{"formula": "Ir_6/α-MoO3(010) (clean surface)", "case": "lowest form found, unreacted with the surface", "xc": "rev-vdW-DF2", "remark": "the same calculation in r2SCAN+rVV10 missed its lab check; includes a change of depth between the clusters", "reaction energy for dissociation into adsorbed fragments of 3 and 3 atoms [eV]": 1.98}